First-principles data

Q: What does DFT (PBEsol) give for monoclinic Pt₂Pd₂GeSi₃ [Pm] (-4.5% biaxial (001) strain at constant perpendicular cell length)?
A: The density of states within about 0.2 eV of the Fermi energy is 0.253 states/eV per atom.

Task: estimate the DFT (PBE) result for cubic VPtSi [F4̄3m].
Answer: mean atomic volume 16.4 Å3/atom

Q: What does MACE-MPA-0 (machine-learned potential) give for hexagonal ordered Na₀.₅Li₀.₅Te [P6₃/mmc] (+1.5% biaxial (0001) strain at constant perpendicular cell length)?
A: The strain-induced change in total energy is 2.387 meV atom⁻¹ and the average in-plane stress (σxx + σyy)/2 (tensile > 0) is 0.870 GPa.

Task: estimate the GW (G0W0 from PBE) result for monoclinic Sn₃CdO₄ [Cm].
Answer: calculated Eg^dir 1.545 eV

Task: estimate the DFT (PBEsol) result for cubic CoRu₂O₄ [Fd3̄m] (remark: doubtful).
Answer: mean atomic volume 10.3 Å3/atom

Task: estimate the r2SCAN meta-GGA result for monoclinic RbCuFeF₆ [C2/c].
Answer: total magnetic moment per atom 0.00 μB per atom

Q: What does DFT (PBEsol) give for hexagonal ordered FeSe₀.₅Te₀.₅ [P6̄m2] (remark: doubtful)?
A: The mean atomic volume is 16.1 Å3/atom.

Q: What does DFT (PBE) give for Si2CGe [P-4m2] (-1% biaxial strain in the (001) plane)?
A: The density of states within about 0.2 eV of the Fermi energy is 0.221 states/eV per atom, the strain-induced change in total energy is 2.073 meV atom⁻¹ and the average in-plane stress (σxx + σyy)/2 (tensile > 0) is -2.221 GPa.